Computed values

kappa-phase Hf9W4B by GGA-PBEsol -> formation enthalpy -0.16 eV atom⁻¹
monoclinic MgV2O6(001)/cubic Si(111) heterointerface, lattice match 2 by r2SCAN+rVV10 with HSE06 band edges -> valence band offset of MgV2O6 with respect to Si -2.99 eV, conduction band offset of MgV2O6 with respect to Si -0.121 eV
CuZn(110)/corundum-type Al2O3(11−20) stack by r2SCAN+rVV10 with HSE06 band edges -> n-type Schottky barrier height 3.36 eV
Pb2O3 (P21/c), (10-1) facet by r²SCAN -> γ_surf 0.54 J m-2
rhombohedral BaTiO3(11-20)/cubic PbS(100) interface by r2SCAN+rVV10 -> interfacial work of separation 0.527 J m-2, shortest nearest-neighbour distance across the interface 2.42 angstrom, interface dipole barrier -0.0228 eV
Si0.28125Ge0.71875–Si0.90625Ge0.09375 heterointerface grown on Si0.90625Ge0.09375(001) by HSE06+SOC -> conduction band offset of Si0.90625Ge0.09375 with respect to Si0.28125Ge0.71875 -0.246 eV, valence band offset of Si0.28125Ge0.71875 with respect to Si0.90625Ge0.09375 0.652 eV, calculated Eg(Si0.28125Ge0.71875) 0.675 eV, calculated Eg(Si0.90625Ge0.09375) 1.08 eV
Bi2Se3/CdI2 van der Waals heterostructure by r2SCAN+rVV10 with HSE06 band edges -> conduction band offset of Bi2Se3 with respect to CdI2 -1.83 eV
SrTa2Sb2O9 (Fmm2) by r2SCAN+rVV10 -> adhesion energy per unit area on Ag(001) calculated with r2SCAN+rVV10 0.67 J m-2, excess energy per unit area of the interface with silver (001) at the r²SCAN+rVV10 level 1.83 J m-2, Wad/W_coh with Ag(001) (r²SCAN+rVV10) 0.26